amorphous In-Ga-Zn oxide (In:Ga:Zn = 2:1:2), In atom (with a share of the trapped electrons; neighbours O at 2.28, 2.29, 2.34 and 2.42 Å; H at 2.30 Å; nearest metal Zn at 2.81 Å; 1.68 Å from the defect) at an O vacancy with one H 2.1 Å away (charge -1; as H on metal; the missing O was bonded to 3 In and 1 Zn; the metals nearest to the vacant site are Zn at 1.7 Å, In at 1.7 Å, In at 2.1 Å, In at 2.6 Å and Zn at 3.6 Å); r²SCAN (remark: a learned potential made the glass; it may ionize in a larger cell; metals trap two of the electrons, and in HSE06 such forms are almost never as stable as charge +1); gain of s electrons in the atom's sphere (relative to the same atom without the defect): 0.14